Computed values

AgCu2In (space group Cmmm) (on the lattice of AgCu2Al) was studied in PBEsol+D3, where its electronic DOS in a window of about ±0.2 eV centered on the Fermi energy equals 0.255 states/eV per atom and its avg. Fermi velocity v_F equals 11.21 10⁵ m/s.
MgGe2SnTe5 (space group P3m1) (-0.5% uniaxial strain along [0001]) was studied in DFT (LDA), where its electronic DOS in a window of about ±0.2 eV centered on the Fermi energy equals 0.595 states/eV per atom.
PtMoTe₄ (space group P6̄m2) (-1% biaxial strain in the (0001) plane) was studied in DFT (LDA), where its electronic DOS in a window of about ±0.2 eV centered on the Fermi energy equals 0.427 states/eV per atom.
Within DFT-PBEsol, La2FeAlO6 (space group R-3) (+1.5% biaxial strain in the (0001) plane) is found to have an electronic DOS in a window of about ±0.2 eV centered on the Fermi energy of 0.783 states/eV per atom, a spin polarization near E_F of -28.87 % and an average of the two in-plane principal stresses (tension taken as positive) of 1.372 GPa.
Within DFT-PBE, MoSb2 (space group Pnnm) (+1.6% biaxial strain in the (001) plane, other dimensions held) is found to have an electronic DOS in a window of about ±0.2 eV centered on the Fermi energy of 0.905 states/eV per atom.
Within DFT-PBEsol, GaSbAs₂ (space group R3m) (on the lattice of GaAlAs2) is found to have an electronic DOS in a window of about ±0.2 eV centered on the Fermi energy of 0.473 states/eV per atom and an avg. Fermi velocity v_F of 8.254 10⁵ m/s.
TaMoSe₂Te₂ (space group P3m1) was studied in TPSS, where its electronic DOS in a window of about ±0.2 eV centered on the Fermi energy equals 0.517 states/eV per atom.
Hf4CN3 (space group Pm-3m) was studied in DFT-r2SCAN, where its electronic DOS in a window of about ±0.2 eV centered on the Fermi energy equals 0.248 states/eV per atom, its Hill-averaged shear modulus G_H equals 185.8 GPa, its E_VRH equals 457.4 GPa, its elastic tensor component C11 equals 597.3 GPa, its elastic tensor component C12 equals 126.5 GPa and its elastic tensor component C44 equals 158.5 GPa.